First-principles data

Formula	Symmetry	Functional	Calculated bandgap energy [eV]
K2(NO2)Br	Pbca	r2SCAN+rVV10	3.00
GaInHgSe2S2	C2	DD-r2SCANH with spin-orbit coupling	2.12